DFT results

Compound, System, Method, Remark, Net spin on the atom (in its Voronoi cell) [electrons]
silicon-I, "Au_{i} center, charge 0, spin 1/2, about Td symmetry, nucleus: Si with 4 Si at 2.36 Å, 7.08 Å from the atom with the most spin, mean of 4 alike", PBEsol on HSE06 geometries, this charge is never the stable one; probably depends on the cell's size, 0.002
3C-silicon carbide, "H_{i} center, 3C polytype, charge 0, spin 1/2, about Cs symmetry, nucleus: Si with 4 C at 1.87 to 1.90 Å, 2.71 Å from the atom with the most spin, mean of 3 alike", r²SCAN on HSE06 geometries, this charge is never the stable one; the cell is far too small for this state, 0.024